First-principles data

As2PtY2 [#186], (11-20) face, 8.5 Å film by HSE06 hybrid DFT => electron affinity χ 3.59 eV
ordered PbSnSe0.5Te1.5 [#166], (10-10) face, 3.8 Å film by HSE06 hybrid DFT => electron affinity χ 4.34 eV
ordered Cd0.2Zn0.8S0.4Te0.6 [#8], (010) face, 6.2 Å film by HISS => electron affinity χ 3.27 eV
Cl5Cs2Tl [#107], (100) face, 7.7 Å film by DFT-LDA => electron affinity χ 4.51 eV
InGaSb2 [Pmc21], (010) surface, 7.7 Å film by MS0 => electron affinity χ 4.03 eV
imiterite (Ag2HgS2), (010) face, 7.9 Å film by GGA-PBEsol => electron affinity χ 4.69 eV
MgPSe3 [R-3], sheet, 3 layers by rVV10 => electron affinity χ 4.16 eV
ordered W0.5Mo0.5SeTe [#8], two-dimensional structure, 2 layers by DFT-LDA => electron affinity χ 4.08 eV
Br2ClTl3 [#71], (001) face, 13.7 Å film by GGA-PBEsol => electron affinity χ 2.98 eV
In3NP2 [#36], (110) face, 11.5 Å film by HISS => electron affinity χ 4.06 eV
ordered Cd0.8Hg0.2S0.8Te0.2 [#8], (010) face, 6.3 Å film by GGA-PBEsol => electron affinity χ 4.11 eV
Ba2N2Ni [#139], (001) face, 18.9 Å film by N12-SX => electron affinity χ 1.10 eV